First-principles data

* Pt2Cu5Ge (space group Pbam, no. 55), (100)-oriented surface, 5.2 Å thick layer: HSE06 (remark: doubtful) electronic DOS in a window of about ±0.2 eV centered on the Fermi energy 0.268 states/eV per atom
* TiCu2 (space group P6/mmm), (10-10) surface, 3.6 Å film: r2SCAN+D3(BJ)-ATM electronic DOS in a window of about ±0.2 eV centered on the Fermi energy 1.331 states/eV per atom
* MgY2 (space group Cmcm, no. 63), (001)-oriented surface, 10.8 Å thick layer: HSE06 electronic DOS in a window of about ±0.2 eV centered on the Fermi energy 1.124 states/eV per atom
* ZrAu2Al (space group Fm-3m): r²SCAN (remark: doubtful) electronic DOS in a window of about ±0.2 eV centered on the Fermi energy 0.316 states/eV per atom
* Cu5Sb, thin (010)-oriented layer, approximately 8 Å thick, with As on the outermost Sb sites: r²SCAN (remark: doubtful) electronic DOS in a window of about ±0.2 eV centered on the Fermi energy 0.229 states/eV per atom
* CoNiZnGe (space group F-43m, no. 216), (110)-oriented surface, 6.0 Å thick layer: HSE12s (remark: doubtful) electronic DOS in a window of about ±0.2 eV centered on the Fermi energy 0.413 states/eV per atom, spin polarization near the Fermi level 9.84 %
* PdAsO4 (space group I41md, no. 109), (110)-oriented surface, 4.6 Å thick layer: LDA electronic DOS in a window of about ±0.2 eV centered on the Fermi energy 0.876 states/eV per atom
* PuNiC2 (space group Amm2, no. 38), (010)-oriented surface, 9.0 Å thick layer: rVV10 electronic DOS in a window of about ±0.2 eV centered on the Fermi energy 1.468 states/eV per atom, spin polarization near the Fermi level 71.72 %, largest local magnetic moment (spin contribution) 4.828 μB
* Ba3SnN (space group P63/mmc), (11-20) surface, 7.6 Å film: PBEsol electronic DOS in a window of about ±0.2 eV centered on the Fermi energy 0.948 states/eV per atom
* LaCoC (space group P21/c, no. 14), (001)-oriented surface, 11.1 Å thick layer: LDA electronic DOS in a window of about ±0.2 eV centered on the Fermi energy 0.740 states/eV per atom
* PtPd (space group P-6m2): r2SCAN+SOC electronic DOS in a window of about ±0.2 eV centered on the Fermi energy 1.719 states/eV per atom, mean Fermi velocity ⟨vF⟩ 2.926 10⁵ m/s
* ordered HfZr0.5Ti0.5N (space group Amm2, no. 38), (010)-oriented surface, 3.7 Å thick layer: LDA electronic DOS in a window of about ±0.2 eV centered on the Fermi energy 0.876 states/eV per atom
* B20 NiSi (space group P213, no. 198), (001)-oriented surface, 8.9 Å thick layer: r²SCAN electronic DOS in a window of about ±0.2 eV centered on the Fermi energy 0.280 states/eV per atom
* IrRhAl2 (space group Fm-3m, no. 225), (110)-oriented surface, 6.3 Å thick layer: sX-LDA (remark: doubtful) electronic DOS in a window of about ±0.2 eV centered on the Fermi energy 0.311 states/eV per atom
* ordered Hg0.5Zn0.5Se0.5Te0.5 (space group Pmn21, no. 31): optPBE-vdW electronic DOS in a window of about ±0.2 eV centered on the Fermi energy 0.021 states/eV per atom
* GdScGe (space group I4/mmm, no. 139): v2-sregTM electronic DOS in a window of about ±0.2 eV centered on the Fermi energy 0.637 states/eV per atom, spin polarization near the Fermi level 30.39 %, largest local magnetic moment (spin contribution) 7.028 μB
* TiNbMnRu, (110) film, about 9 Å thick, with Ni for the outermost Mn: PBEsol electronic DOS in a window of about ±0.2 eV centered on the Fermi energy 0.625 states/eV per atom
* Pd4Cu3In2 (space group C2/m, no. 12), (010)-oriented surface, 4.0 Å thick layer: r²SCAN electronic DOS in a window of about ±0.2 eV centered on the Fermi energy 0.504 states/eV per atom
* ordered Zr0.5Ti0.5SSe (space group P2/m, no. 10), two-dimensional crystal, 1L nanosheet: LDA (VWN) electronic DOS in a window of about ±0.2 eV centered on the Fermi energy 0.136 states/eV per atom
* Sc5As4Se (space group I4/m, no. 87), (110)-oriented surface, 12.1 Å thick layer: PBEsol electronic DOS in a window of about ±0.2 eV centered on the Fermi energy 0.218 states/eV per atom
* NiCu2Al (space group I4/mmm, no. 139), (100)-oriented surface, 3.5 Å thick layer: r²SCAN electronic DOS in a window of about ±0.2 eV centered on the Fermi energy 0.627 states/eV per atom
* Pd8Al (space group I4/mmm, no. 139): vdW-DF electronic DOS in a window of about ±0.2 eV centered on the Fermi energy 1.062 states/eV per atom
* Y2ScGa6 (space group P6/mmm, no. 191), (10-10)-oriented surface, 6.3 Å thick layer: PBEsol electronic DOS in a window of about ±0.2 eV centered on the Fermi energy 0.767 states/eV per atom
* Ti2TaMo6 (space group C2/m), (100) surface, 7.7 Å film: rev-vdW-DF2 electronic DOS in a window of about ±0.2 eV centered on the Fermi energy 1.108 states/eV per atom